Computed values

compound & symmetry & case & method & result & measured \\
\hline
(101) Th3Si2 surface & #127 & film thickness 3.6 Å & r2SCAN+SOC & N(E) within ~0.2 eV of E_F 1.207 states/eV per atom & - \\
Sr6AlGaN6 & P-6 & Si substituting for N (next to 1 Ga), 1 in 12 & DFT-PBE & net magnetic moment of the simulation cell (spin only) 1 μB; largest single-site spin moment (m_max) 0.183 μB & - \\
TiO2 & Pnma & (010) surface, 5.7 Å film & RPBE & computed lowest direct band-gap energy E_dir 3.473 eV & bulk TiO2 (anatase, I41/amd): smallest direct gap 3.5 eV \\
TaNbCo6 & P4/mmm & Ti substituting for Ta, 1 in 4 & DFT-PBEsol & lattice constant a 5.059 Å; unit-cell parameter c 3.578 Å; mean distance between the dopant and its 12 nearest neighbours 2.512 Å; relative change in volume per atom -0.649 % & - \\
BiSb5Se2Te7 & #8 & - & SevenNet-l3i5+D3(BJ) (machine-learned potential) & formation enthalpy -0.18 eV atom⁻¹ & - \\
MgFeClI3 & - & sheet & DFT-r2SCAN & magnetization M 0.67 Bohr magnetons per atom & - \\
Rh & Fm-3m & neutral Rh interstitial, 27-atom cell & DFT-PBE & N(E) within ~0.4 eV of E_F 1.370 states/eV per atom & - \\
TiSnS4 & Imma & (110) surface, 10.0 Å film & HSE03 & computed energy gap 1.49 eV & - \\